Calculated properties

Q: What does GGA-PBEsol give for CuAl<sub>3</sub> in C2/m, no. 12?
A: The unit-cell edge length a is 9.008 Å, the lattice parameter b is 2.787 Å, the cell length c is 4.772 Å, the ρ is 4.088 g/cc, the avg. NN distance r<sub>NN</sub> is 2.648 Å and the lattice parameter β (conventional cell) is 101.6 deg.

Q: What does GGA-PBE give for GaF3 in R-3c?
A: The unit-cell edge length a is 5.102 Å, the cell length c is 13.29 Å, the ρ is 4.214 g/cc, the avg. NN distance r<sub>NN</sub> is 1.924 Å and the average distance d<sub>avg</sub> from Ga to the 6 nearest atoms is 1.924 Å.
Experiment gives it a = 5, c = 12.97 Å (VF3 type) and a density of 4.5 g/cm³.